## Ga2Ni2Ge [P-3m1]
DFT (r2SCAN) results
formation energy from the elements: -0.3 eV atom⁻¹

## Sc4Hf4SnC6 [P2/m]
DFT (r2SCAN) results
formation energy from the elements: -0.9 eV atom⁻¹

## IrGd4Te3 [I-43m]
r2SCAN+rVV10 results
formation energy from the elements: -1.4 eV atom⁻¹

## TiRh3Al2 [P-3m1]
DFT (r2SCAN) results
formation energy from the elements: -1.1 eV atom⁻¹

## Cu2CaS2 [P-3m1]
r2SCAN+rVV10 results
formation energy from the elements: -1.1 eV atom⁻¹

## TaSrOF5 [Pmmn]
DFT (r2SCAN) results
formation energy from the elements: -3.7 eV atom⁻¹

## magnesium sulfide [R3m]
HSE06+D3 results
formation energy from the elements: -1.6 eV atom⁻¹
measured: MgS (niningerite, Fm-3m): formation enthalpy = -348 kJ/mol (298.15 K)

## Pd8AgCs15I16Cl32 [Cm]
HSEsol results
formation energy from the elements: -1.2 eV atom⁻¹

## Ti2Ge2Nb2N3 [P-3m1]
DFT (r2SCAN) results
formation energy from the elements: -1.1 eV atom⁻¹

## PtSmGe [I41md]
DFT (PBEsol) results
formation energy from the elements: -1.1 eV atom⁻¹

## copper germanate [C2/m]
r2SCAN+U results
formation energy from the elements: -1.4 eV atom⁻¹

## Sn2Nb [I4/mcm]
DFT (r2SCAN) results
formation energy from the elements: -0.1 eV atom⁻¹

## WSc2O6 [P42/mnm]
r2SCAN+U results
formation energy from the elements: -3.2 eV atom⁻¹

## Au2Ni9O13 [Cm]
DFT (r2SCAN) results
formation energy from the elements: -0.9 eV atom⁻¹

## AgV3 [P4/nmm]
DFT (r2SCAN) results
formation energy from the elements: 0.1 eV atom⁻¹

## Ti3B4 [Immm]
DFT (PBEsol) results
formation energy from the elements: -1.0 eV atom⁻¹

## Hf2CdAg4OF12 [C2/m]
r2SCAN+rVV10 results
formation energy from the elements: -2.7 eV atom⁻¹

## KNa11Rh6F36 [P3]
r2SCANh results
formation energy from the elements: -2.4 eV atom⁻¹

## kurnakovite (MgB3O3(OH)5·5H2O)
r2SCAN+rVV10 results
formation energy from the elements: -1.6 eV atom⁻¹

## ScAs2I9 [P1]
r2SCAN+rVV10 results
formation energy from the elements: -0.6 eV atom⁻¹

## BeCuCsTe2 [Pbcm]
r2SCAN+rVV10 results
formation energy from the elements: -0.6 eV atom⁻¹

## PtCo7 [Fm-3m]
DFT (r2SCAN) results
formation energy from the elements: 0.0 eV atom⁻¹

## Ta6Hf2KC4Se8 [P-3m1]
DFT (r2SCAN) results
formation energy from the elements: -1.0 eV atom⁻¹

## Al2Cu2Ca3O5S2 [I4/mmm]
DFT (r2SCAN) results
formation energy from the elements: -2.5 eV atom⁻¹